First-principles data

Within transition-state theory on HSE06-D3(BJ)//r²SCAN+rVV10, the reaction O-[C2H6ClSi]* + Hf(NMe2)4 → O-Hf(NMe2)3* + [C2H6ClSi]NMe2 (Hf(NMe2)4 = tetrakis(dimethylamido)hafnium) at a full inhibitor layer of dichlorodimethylsilane (bound by SiMe2Cl2 + H* → SiC2H6Cl* + HCl; 3.3 per nm²), less one molecule per cell, on amorphous HfO2 surface bearing 6.7 OH groups per nm² (lateral cell area 1.19 nm², under 10 Pa of gas) (remark: not checked against measurements; an unconfirmed saddle; one patch of a glass that a learned potential made; with estimated vibrations) is found to have a log10 of the rate constant of the reaction from the adsorbed state in s⁻¹ (250 °C) of -10.1.